crystal; space group; case; method; mean ε_trans [%]
Cu2NaS4V; P-42m; -1.2% uniaxial strain along [110]; HSE06; 0.350
Al2As5BGa2; R3m; -3.6% uniaxial strain along [0001]; HSE06; 0.782
PdNiSn4; P4/mmm; +0.75% uniaxial strain along [001]; r2SCAN; -0.232
chalcopyrite zinc silicon arsenide; I-42d; +3.6% uniaxial strain along [001]; HSE06; -1.080
zircon-type scandium vanadate; -; -1.2% uniaxial strain along [001]; HSE06; 0.382
C4Si; R3m; +1.2% uniaxial strain along [0001]; r2SCAN; -0.115
niobium disulfide; P63/mmc; -3% uniaxial strain along [11-20]; r2SCAN+D3(BJ); 0.637
hexagonal boron nitride; -; -1.2% uniaxial strain along [1-100]; r2SCAN+rVV10; 0.088
CSi2Sn9; P3m1; -0.8% uniaxial strain along [1-100]; r2SCAN; 0.195
wurtzite InSb; P63mc; -2.4% uniaxial strain along [0001]; r2SCAN; 0.500
Co9Fe2Pd; P3m1; +1% uniaxial strain along [0001]; PBEsol; -0.222
Fe2SiZn; P4/mmm; +4.5% uniaxial strain along [001]; PBEsol; -1.474
Mg7Zn; P-6m2; -1% uniaxial strain along [1-100]; PBEsol; 0.223
hexagonal FeGe; P6/mmm; +3% uniaxial strain along [0001]; r2SCAN; -0.351
PbSb2O6; P-31m; +0.75% uniaxial strain along [1-100]; PBEsol; -0.289
CNNbTa; R-3m; +1.2% uniaxial strain along [0001]; r2SCAN; -0.315
EuAgTeF; P4/nmm; +1.5% uniaxial strain along [110]; PBEsol; -0.534
Ag3Co6Ru; P3m1; +3.6% uniaxial strain along [1-100]; PBEsol; -1.035
BaBiFSe2; P4/nmm; +1% uniaxial strain along [110]; HSE06; -0.274
MgMoN2; P63/mmc; +0.5% uniaxial strain along [11-20]; HSE06; -0.096
BaI6SrTl2; R3; +1.5% uniaxial strain along [0001]; r2SCAN; -0.574
Ba6Bi3N2; I4/mmm; +2% uniaxial strain along [110]; r2SCAN; -0.517
CoMoRu; P63/mmc; +0.75% uniaxial strain along [1-100]; r2SCAN; -0.209
In2Ga3As3Sb2; R3m; -0.75% uniaxial strain along [0001]; r2SCAN; 0.163
B2CNi2U; I4/mmm; +0.75% uniaxial strain along [110]; PBEsol; -0.184
1T-zirconium ditelluride; -; +0.8% uniaxial strain along [1-100]; r2SCAN+D3(BJ); -0.183
ordered TaW0.8Mo0.2; P4/mmm; -3% uniaxial strain along [110]; r2SCAN; 1.143
AgCu; R-3m; +0.75% uniaxial strain along [0001]; r2SCAN; -0.207
3R-CCl2Lu2; -; -2% uniaxial strain along [1-100]; r2SCAN+D3(BJ); 0.404
BaMgAu; P-62m; -1.5% uniaxial strain along [11-20]; r2SCAN; 1.222
1T-hafnium ditelluride; P-3m1; +1.6% uniaxial strain along [11-20]; r2SCAN+D3(BJ); -0.333
AlCo4GeMn2; P4/mmm; -1.5% uniaxial strain along [001]; r2SCAN; 0.515